First-principles data

| compound | symmetry | case | method | remark | work function Φ [eV] |
|---|---|---|---|---|---|
| Ag5 Mg1 Sr1 | - | (100)-oriented film, approximately 7 Å thick, with Au on the outermost Ag sites | r²SCAN | - | 4.14 |
| As1 Si1 Te2 Ti2 | - | neutral Te vacancy in a sheet, supercell size: 24 atoms | vdW-DF-cx | doubtful | 4.66 |
| (100)-oriented Co1 Ni3 surface | #44 | 6.1 Å thick film | GGA-PBEsol | - | 4.61 |
| TiAl5 | Cmmm | (100) surface, 7.9 Å film | BEEF-vdW | - | 4.54 |